Calculated properties

Q: What does DFT (r2SCAN) give for SrMg2Ga6 [Immm]?
A: The plasma energy is 4.22 eV, the root-mean-square Fermi velocity is 7.36 ×10⁵ m/s, the product of resistivity and mean free path is 21.2 ×10⁻¹⁶ Ω m², the minimum plasma energy ħω_p is 3.11 eV, the maximum plasma frequency is 5.08 eV and the product of resistivity and electron mean free path along the most favourable axis is 14.6 ×10⁻¹⁶ Ω m².